HSE run on orthorhombic Ca2ZnHfS5 (Cmc2_1) finished: calculated smallest valence-to-conduction band separation at the same k-point = 2.05 eV, bandgap calculated with spin–orbit coupling (SOC) = 1.95 eV, calculated direct band gap with SOC = 2.04 eV